{"compound": "amorphous HfO2 surface bearing 6.7 OH groups per nm²", "system": "reaction O-H* + HfCl4 → O-HfCl3* + HCl at a full inhibitor layer of 1,2-ethanedithiol (bound by ethanedithiol + OH* → C2H5S2* + H2O; 3.3 per nm²), less one molecule per cell,, A = 1.19 nm², P = 10 Pa", "method": "transition-state theory on rev-vdW-DF2//r²SCAN+rVV10", "remark": "not checked against measurements; an unconfirmed saddle; one patch of a glass that a learned potential made; with estimated vibrations", "Arrhenius activation energy for reaction from the adsorbed state (250 °C) [eV]": 0.86, "log10 k_fwd (k_fwd in s⁻¹, adsorbed reactant) at 250 °C": 4.8, "log10 of the reaction probability per surface collision at 250 °C": -2.4}
{"compound": "Cu(100) (clean surface)", "system": "reaction Hf(NMe2)4 → Hf(NMe2)3* + NMe2* (Hf(NMe2)4 = tetrakis(dimethylamido)hafnium) at a full inhibitor layer of aniline (bound by aniline → C6H6N* + ½ H2; 3.9 per nm²), A = 1.01 nm², P = 10 Pa", "method": "transition-state theory on r²SCAN+rVV10", "remark": "not checked against measurements; a higher saddle may lie on the way; a lower path may exist; an unconfirmed saddle; the inhibitors move aside, over an unknown barrier; the product can fall back, so it assumes a further step that takes 1 s; with estimated vibrations", "log10(net TOF / s⁻¹) at 150 °C, without competing reactions": -31.2, "log10(net TOF / s⁻¹) at 250 °C, without competing reactions": -28.7, "log10(net TOF / s⁻¹) at 350 °C, without competing reactions": -27.1}
{"compound": "Si0.5Ge0.5(100)-(2×1), with one H on each dimer atom", "system": "reaction Ge-H* + Si3H8 → Ge-SiH2(SiH3)* + SiH4, 1.22 nm² cell", "method": "r²SCAN+rVV10", "remark": "this method missed its lab check on barriers; one random arrangement of the alloy", "activation barrier from the adsorbed state [eV]": 2.04, "transition-state level, with the zero of energy at the separated reactants [eV]": 1.59}
{"compound": "bare W(110)", "system": "reaction C3H7O* → C3H6 + OH* at a full inhibitor layer of isopropanol (bound by iPrOH → C3H7O* + ½ H2; 4.0 per nm²), 1.48 nm² cell", "method": "optB88-vdW//r²SCAN+rVV10", "remark": "r2SCAN+rVV10 missed its lab check on layers' densities and losses", "E_a [eV]": 0.98, "largest step barrier relative to a minimum on the path [eV]": 0.92, "E_rxn, adsorbed final state [eV]": 0.36, "reaction energy to the separated products [eV]": 0.89, "energy required to desorb the gaseous product [eV]": 0.53}
{"compound": "amorphous SiO2 surface bearing 4.1 OH groups per nm²", "system": "H2 adsorbed on a full inhibitor layer of (dimethylamino)dimethyl(octyl)silane (bound by SiMe2(nOct)(NMe2) + H* → SiC10H23* + C2H7N; 2.8 per nm²), A = 1.45 nm², P = 10 Pa", "method": "transition-state theory on optB88-vdW//r²SCAN+rVV10", "remark": "r2SCAN+rVV10 missed its lab check on layers' densities and losses; one patch of a glass that a learned potential made; the reference surface relaxed to a lower form; the slab has a lower form", "common logarithm of the fraction of sites occupied by the intact molecule at equilibrium at 250 °C, disregarding reactions": -8.6}
{"compound": "β-Si3N4(0001) surface terminated with 6.0 OH nm⁻² and 6.0 NH nm⁻²", "system": "reaction O-[C4H12NSi]* + MoCl5 → O-MoCl4* + [C4H12NSi]Cl at a full inhibitor layer of bis(dimethylamino)dimethylsilane (bound by SiMe2(NMe2)2 + H* → SiC4H12N* + C2H7N; 2.0 per nm²), surface cell area 1.50 nm²", "method": "r²SCAN+rVV10", "remark": "not checked against measurements; an unconfirmed saddle; the slab has a lower form", "transition-state level, with the zero of energy at the separated reactants [eV]": 2.96, "activation barrier from the adsorbed state [eV]": 3.62}
{"compound": "Ru(0001) (clean surface)", "system": "reaction Ru(acac)3 → Ru(acac)2* + acac* (Ru(acac)3 = tris(acetylacetonato)ruthenium), surface cell area 1.57 nm²", "method": "r²SCAN+rVV10", "remark": "this method missed its lab check on barriers; a higher saddle may lie on the way", "transition-state level, with the zero of energy at the separated reactants [eV]": -4.00}
{"compound": "2×1-reconstructed Si(100) with both atoms of each dimer terminated by one H apiece", "system": "reaction C4H10O3P* + H2 → BuPO3H2 + H* at a full inhibitor layer of butylphosphonic acid (bound by BuPO3H2 + H* → PC4H10O3* + H2; 5.1 per nm²), surface cell area 1.18 nm²", "method": "HSE06-D3(BJ)//r²SCAN+rVV10", "remark": "r2SCAN+rVV10 missed its lab check on layers' densities and losses; from a constrained structure, not a true saddle", "activation barrier from the adsorbed state [eV]": 2.78, "transition-state level, with the zero of energy at the separated reactants [eV]": 2.71}
{"compound": "Mo(110) (clean surface)", "system": "reaction Ru(tmm)(CO)3 → Ru(tmm)(CO)2* + CO* (Ru(tmm)(CO)3 = tricarbonyl(trimethylenemethane)ruthenium) at a full inhibitor layer of acetylacetone (enol) (bound by Hacac → C5H7O2* + ½ H2; 3.3 per nm²), less one molecule per cell,, A = 1.54 nm², P = 10 Pa", "method": "transition-state theory on rev-vdW-DF2//r²SCAN+rVV10", "remark": "not checked against measurements; from a constrained structure, not a true saddle; the product can fall back, so it assumes a further step that takes 1 s; the top may be a constrained point on the way into the layer; the top may be too high; with estimated vibrations", "log10(net TOF / s⁻¹) at 150 °C, without competing reactions": -5.3, "log10(net TOF / s⁻¹) at 250 °C, without competing reactions": -5.2, "log10(net TOF / s⁻¹) at 350 °C, without competing reactions": -6.6}
{"compound": "bare TiN(100)", "system": "reaction [C2H5S2]* + MoCl5 → Cl* + [C2H5S2]MoCl4* at a full inhibitor layer of 1,2-ethanedithiol (bound by ethanedithiol → C2H5S2* + ½ H2; 3.4 per nm²), 1.78 nm² cell", "method": "optB88-vdW//r²SCAN+rVV10", "remark": "not checked against measurements; its electronic state is in doubt; the adsorbed precursor is ionized, so this holds only at about one per cell; the reference layer relaxed to a lower form", "activation barrier from the adsorbed state [eV]": 0.76}
{"compound": "Ta(110) (clean surface)", "system": "reaction MoF6 → MoF4* + F* + F*, A = 1.23 nm², P = 10 Pa", "method": "transition-state theory on optB88-vdW//r²SCAN+rVV10", "remark": "r2SCAN+rVV10 missed its lab check on sticking probabilities; a structure isn't fully relaxed; an upper limit; its electronic state is in doubt; no saddle was found; other bonds change too; the adsorbed molecule has a nearly broken bond", "log10(net TOF / s⁻¹) at 150 °C, without competing reactions": 4.2, "log10(net TOF / s⁻¹) at 250 °C, without competing reactions": 4.2, "log10(net TOF / s⁻¹) at 350 °C, without competing reactions": 4.2, "log10(net TOF / s⁻¹) at 450 °C, without competing reactions": 4.1}
{"compound": "amorphous Al2O3 with 7.2 × 10¹⁴ F atoms/cm²", "system": "reaction Ru(EtCp)2 → Ru(EtCp)* + EtCp* (Ru(EtCp)2 = bis(ethylcyclopentadienyl)ruthenium), A = 1.11 nm², P = 10 Pa", "method": "transition-state theory on rev-vdW-DF2//r²SCAN+rVV10", "remark": "this method missed its lab check on sticking probabilities; an unconfirmed saddle; crowded by its periodic images; one patch of a glass that a learned potential made; the saddle may be that of another motion; the slab has a lower form; with estimated vibrations", "Arrhenius activation energy for reaction from the adsorbed state (250 °C) [eV]": 3.57, "log10 k_fwd (k_fwd in s⁻¹, adsorbed reactant) at 250 °C": -21.5, "lg(k_rev/s⁻¹), T = 250 °C": 9.4, "log₁₀ of the forward reaction rate per surface site (s⁻¹) at 250 °C, back reaction ignored": -25.1}